DFT results

Compound, Symmetry, Theory, Remark, "Mixing enthalpy (reference states: Pt and Ag, both in space group Fm-3m) [meV/atom]"
tetragonal AgPt, P4/mmm, revTPSS, doubtful: it includes the strain energy of another functional's geometry, 56.53